Formula, Symmetry, Case, Method, Remark, Result
Sr2GdIrO6, P21/c, 193Ir Mössbauer spectrum, r2SCAN, -, quadrupole splitting (QS) at the Ir site 1.49 mm/s; Ir-site Vzz 8.38 ×10²¹ V/m²; EFG asymmetry parameter η at the Ir site 0.99
V3Rh2Pd3, No. 71, -, r2SCAN with spin–orbit coupling, -, orbital moment per Rh atom for M ∥ [0.94 1 −0.06] 0.003 μB; orbital moment per Rh atom for M ∥ [0.91 0.07 1] 0.002 μB
HfZr3O8, I-42m, "Zr on Hf's site, in the growth that favours it most", r2SCAN with HSE06 band edges, -, "E_f(q = +2, EF = E_VBM) -2.47 eV; E_f(q = +1, EF = E_VBM) -0.77 eV; E_f(q = 0, EF = E_VBM) -0.07 eV"
V3Br8, No. 166, -, r2SCAN, -, Curie temperature 76 K; magnetic transition temperature (MFA) 111 K; Weiss constant θ 111 K; magnon bandwidth 38 meV; magnon stiffness 81 meV Å²; Aex 0.78 pJ/m
Na3BP2, No. 14, "B interstitial, under the most favorable growth conditions for the defect", r2SCAN with HSE06 band edges, further charges may be stable, "E_f(q = -3, EF = E_VBM) 8.69 eV"
millerite (nickel(II) sulfide), -, -, r2SCAN with spin–orbit coupling, -, m_orb(Ni) for M ∥ c 0.028 μB; orbital magnetic moment of nickel with spins along the a axis 0.037 μB
Ca6IrZn, No. 38, Ir-193 Mossbauer data, r2SCAN, -, quadrupole splitting (QS) at the Ir site 0.69 mm/s; Ir-site Vzz 4.39 ×10²¹ V/m²; EFG asymmetry parameter η at the Ir site 0.41
Pd7Au2, P-31m, 197Au Mössbauer spectrum, r2SCAN, -, quadrupole splitting (QS) at the Au site 0.15 mm/s; Au-site Vzz 1.38 ×10²¹ V/m²; EFG asymmetry parameter η at the Au site 0.00